ThNF [R-3m] by r2SCAN => lattice thermal conductivity along a at 300 K by the Boltzmann equation in r2SCAN 10.35 W/(m K), lattice thermal conductivity along b at 300 K by the Boltzmann equation in r2SCAN 10.35 W/(m K), lattice thermal conductivity along c at 300 K by the Boltzmann equation in r2SCAN 4.70 W/(m K), free path beyond which half of the heat is carried at 300 K by the Boltzmann equation in r2SCAN 37.3 nm, mean lattice thermal conductivity with one isotope of each element at 300 K by the Boltzmann equation in r2SCAN 8.47 W/(m K), share of the heat-carrying phonons' scattering that is by four-phonon collisions at 300 K by the Boltzmann equation in r2SCAN 4.1 %
LiBeAs [P4/nmm] by r2SCAN+rVV10 => shear modulus 39 GPa, Young's modulus 95 GPa
RhTaO4 [I4_1md, No. 109] by strained cells' levels (r2SCAN, without spin-orbit coupling) => holes' deformation potential 2.9 eV
4H-zinc monosulfide by r2SCANh => calculated least direct gap 3.41 eV, density 4.13 g/cm³, energy above competing phases -619 meV/atom [experiment: band gap = 3.85 eV (4H); ZnS (wurtzite, P63mc): density = 4 g/cm³]
CuMg2InS4 [Pmn2_1, No. 31] by r2SCAN+rVV10 => Debye mean of the sound speeds 2.87 km/s, highest sound speed in any direction 5.77 km/s, lowest sound speed in any direction 2.35 km/s, acoustic impedance of a polycrystal 18.1 MRayl, least lattice thermal conductivity at 300 K by Cahill's model 0.68 W/(m K)
cubic rubidium nickel trifluoride by r2SCAN+U => shear modulus 47 GPa, Young's modulus 120 GPa
Nb3Mo3AlSn (3-1-21) [R3, No. 146] by r2SCAN+rVV10 => surface energy 2.8 J/m²
HgCd2Te3 [Cc] by B3LYP => formation energy -0.5 eV per atom
Sr3Al2N4 [Pnna, No. 52] by HSE06 => calculated band gap 3.0 eV
Ca2ZnO3 [P-3m1, No. 164] by r2SCAN, from the elastic constants => longitudinal sound speed of a polycrystal 6.76 km/s, shear sound speed of a polycrystal 3.32 km/s, Debye temperature from the elastic constants 466 K
K2MgO2 (211) [Ibam, No. 72] by r2SCAN => surface energy 0.6 J/m²
MgCd2ZnTe4 (103) [I-4, No. 82] by r2SCAN+rVV10 => surface energy 0.6 J/m²
In3SbSe6 [C2/m, No. 12] by r2SCAN+rVV10 => bulk modulus 27 GPa
Zr2CoAl8 [P4/mmm], (113) surface, no spin by r2SCAN => work function 4.5 eV
BaMg2Ge2 [I4/mmm] by r2SCAN => density 4.46 g/cm³, energy above competing phases -13 meV/atom, cohesive energy 3.20 eV/atom, states at Fermi level 0.17 per eV per atom
Sr5Ta4O15 [P-3m1] by r2SCAN => density 7.27 g/cm³, energy above competing phases 14 meV/atom, cohesive energy 6.79 eV/atom
Ca2TaMoO6 (12-1) [P2_1/m, No. 11] by r2SCAN+U => surface energy 1.4 J/m²
LuCo3Be2 (10-12) [P6/mmm, No. 191] by r2SCAN => work function 3.9 eV
Tb3CuO6 [P-1, No. 2] by Meep, on r2SCAN+U with the gap of HSE06 => wire-grid extinction ratio at 365 nm 9.9 dB, wire-grid transmittance at 365 nm 75 %
CrCoSi [Pnma, No. 62] by r2SCAN (remark: without scattering by spins) => lattice thermal conductivity along a at 300 K by the Boltzmann equation in r2SCAN 24.12 W/(m K), lattice thermal conductivity along b at 300 K by the Boltzmann equation in r2SCAN 31.30 W/(m K), lattice thermal conductivity along c at 300 K by the Boltzmann equation in r2SCAN 30.64 W/(m K), mean lattice thermal conductivity with one isotope of each element at 300 K by the Boltzmann equation in r2SCAN 28.98 W/(m K), lattice thermal conductivity in its best direction at 300 K by the Boltzmann equation in r2SCAN 31.30 W/(m K)
ZnP [Pbca, No. 61] by r2SCAN => bulk modulus 86 GPa
Ti2CN [P4/mmm] by r2SCAN => net magnetic moment 0.0 μB per atom
CrVO4-type indium orthophosphate by B3LYP => net magnetic moment 0.0 μB per atom
BaRh6B4 (30-31) [P6/mmm, No. 191] by r2SCAN => surface energy 1.6 J/m²